{"formula": "Al9Y2Sr", "sg": "R-3m", "case": "substitutional K impurity at the Sr site (KSr), 1 of 4 replaced", "xc": "HSE06", "density of states within about 0.4 eV of the Fermi level [states/eV per atom]": 0.356}
{"formula": "Al3Ga5Sb8", "sg": "Cm", "case": "neutral Sb vacancy (VSb) (site 7 of 8), supercell size: 48 atoms, reference: pure elements", "xc": "SG4", "remark": "doubtful: it includes the strain energy of another functional's geometry", "formation energy [eV]": 2.7}